Calculated properties

- P segregated at the Σ5 (310)[001] symmetric tilt grain boundary in fcc Rh, one segregated atom for every 0.91 nm² of boundary: PBEsol (remark: the same calculation in r2SCAN missed its lab check) segregation energy from a substitutional site in bulk Rh (negative if bound) (most stable site) -1.77 eV